DFT results

tetragonal CrRhPd₆ (space group P4/mmm, no. 123), (110) biaxial strain, ε = -1% / r2SCAN (remark: doubtful) / strain normal to the (110) plane: 1.362 %
ThSi2-type YSi₂ (space group I4₁/amd, no. 141), (110) biaxial strain, ε = -0.5% / r2SCAN / strain normal to the (110) plane: 0.371 %
tetragonal ThCuPO (space group P4/nmm, no. 129), (110) biaxial strain, ε = -1% / r2SCAN / strain normal to the (110) plane: 0.824 %
tetragonal MgZn₂O₃ (space group I-4m2, no. 119), (110) biaxial strain, ε = -1% / PBEsol / strain normal to the (110) plane: 1.468 %
tetragonal K₂NaGeOF₅ (space group I4mm, no. 107), (110) biaxial strain, ε = +1.5% / HSE06 / strain normal to the (110) plane: -0.799 %
stannite Cu₂CdSiTe₄, (110) biaxial strain, ε = -2.4% / HSE06 / strain normal to the (110) plane: 1.944 %
KNbO3 (space group P4mm), -2% biaxial strain in the (110) plane / HSE06 / strain normal to the (110) plane: 1.284 %
tetragonal Ca₂Ni₂O₅ (space group P4/mmm, no. 123), (110) biaxial strain, ε = +3.6% / r2SCAN / strain normal to the (110) plane: -1.893 %
Nb7Mo (space group P4/mmm), -0.75% biaxial strain in the (110) plane / r2SCAN / strain normal to the (110) plane: 1.086 %
tetragonal MgCdSc₃Ag (space group I4/mmm, no. 139), (110) biaxial strain, ε = -1% / r2SCAN / strain normal to the (110) plane: 1.102 %
tetragonal Nb₅Ag₂ (space group I4/mmm, no. 139), (110) biaxial strain, ε = -1.2% / r2SCAN / strain normal to the (110) plane: 1.217 %
ZrPd2Cu (space group I4/mmm), -3% biaxial strain in the (110) plane / r2SCAN / strain normal to the (110) plane: 2.742 %
tetragonal SrRhIrGe₂ (space group I-4m2, no. 119), (110) biaxial strain, ε = +1% / r2SCAN / strain normal to the (110) plane: -0.438 %
tetragonal Sc₄TiCd₅ (space group P4/mmm, no. 123), (110) biaxial strain, ε = -1% / PBEsol / strain normal to the (110) plane: 0.602 %
chalcopyrite CuGaSe₂ (space group I-42d, no. 122), (110) biaxial strain, ε = -1.6% / HSE06 / strain normal to the (110) plane: 1.298 %
tetragonal ZrSiO₄ (space group I4₁/amd, no. 141), (110) biaxial strain, ε = +1% / HSE06 / strain normal to the (110) plane: -1.185 %
PdPt4Ni3 (space group I4/mmm), +1.5% biaxial strain in the (110) plane / PBEsol / strain normal to the (110) plane: -1.212 %
Sc5In4Ge (space group P4/mmm), -3% biaxial strain in the (110) plane / r2SCAN / strain normal to the (110) plane: 2.320 %
tetragonal Mn₂Mo₃Pt₂Ni₃ (space group P4/mmm, no. 123), (110) biaxial strain, ε = +2% / PBEsol / strain normal to the (110) plane: -2.232 %
Mn2Fe3Ni2 (space group I4mm), -1% biaxial strain in the (110) plane / PBEsol (remark: doubtful) / strain normal to the (110) plane: 1.067 %
tetragonal BaCu₂O₂ (space group I4₁/amd, no. 141), (110) biaxial strain, ε = -1.5% / HSE06 / strain normal to the (110) plane: 2.211 %
tetragonal ScRhPtSn (space group I-4m2, no. 119), (110) biaxial strain, ε = +3% / r2SCAN / strain normal to the (110) plane: -1.629 %
tetragonal Nb₃Ni₄ (space group I4/mmm, no. 139), (110) biaxial strain, ε = -1.5% / r2SCAN / strain normal to the (110) plane: 1.359 %
tetragonal TiCo₄Al₃ (space group P4/mmm, no. 123), (110) biaxial strain, ε = -1.2% / r2SCAN / strain normal to the (110) plane: 0.821 %
tetragonal Ti₇Bi (space group I4/mmm, no. 139), (110) biaxial strain, ε = -3% / r2SCAN / strain normal to the (110) plane: 1.763 %
tetragonal Nb₃Si₂ (space group P4/mbm, no. 127), (110) biaxial strain, ε = -3% / r2SCAN / strain normal to the (110) plane: 2.207 %
tetragonal MoNi₉As₂ (space group P4/mmm, no. 123), (110) biaxial strain, ε = +2.4% / r2SCAN / strain normal to the (110) plane: -1.956 %
HfNi4S4 (space group I-42m), -0.5% biaxial strain in the (110) plane / r2SCAN / strain normal to the (110) plane: 0.615 %
tetragonal K₄Cd₄As₂BiSb (space group I4mm, no. 107), (110) biaxial strain, ε = -1.2% / HSE06 / strain normal to the (110) plane: 0.527 %
Ba3Tb2O5Cl2 (space group I4/mmm), -1.2% biaxial strain in the (110) plane / PBEsol / strain normal to the (110) plane: 0.734 %
tetragonal Sc₂Pd₂Pb (space group P4/mbm, no. 127), (110) biaxial strain, ε = -1.5% / r2SCAN / strain normal to the (110) plane: 1.559 %
tetragonal ZrSiS (space group P4/nmm, no. 129), (110) biaxial strain, ε = -2% / r2SCAN / strain normal to the (110) plane: 0.904 %